At the HSE12 level, a (10-10)-oriented surface of FeNi2 (space group P-62m, #189) (5.9 Å thick layer) (remark: doubtful: it includes the strain energy of another functional's geometry) shows a surface energy of 1.81 J/m².